Simulation summary

r2SCAN with the RPA's correction gives a neutral Li vacancy in Li₂CuGa₂ in R3̄m, No. 166 an energy of a vacancy of the least electronegative element with the RPA's correction of 0.45 eV.